Calculated properties

## Bi4Ta2O11 (space group P-1)
MPB, on r2SCAN with the gap of HSE06 results
shortest wavelength with anomalous dispersion in a waveguide: 631 nm

## tetragonal Fe4CaB4 (space group P42/n)
Meep, on r2SCAN results
wire-grid extinction ratio (ER) at λ = 365 nm: 29.4 dB
transmission of the wire grid at 365 nm: 65 %

## monoclinic In4BaTe7 (space group Pc)
r2SCAN+rVV10 results
bulk modulus: 22 GPa

## trigonal SiTe (space group P-3m1), temperature: 300
Boltzmann equation in r2SCAN+rVV10 results
mean fractional phonon linewidth ⟨Γ/ω⟩ at T = 300 K from vdW-corrected r²SCAN: 4.3 %
fraction of the phonon thermal conductivity carried by interband tunneling at 300 K (r2SCAN BTE): 3.00 %